crystal & symmetry & case & method & remark & substitution energy [eV] \\
\hline
Fe2Pd5 & P-1, No. 2 & Al on the Fe site (Al_Fe), 1 in 8 & DFT-LDA & doubtful: it includes the strain energy of another functional's geometry & -2.3 \\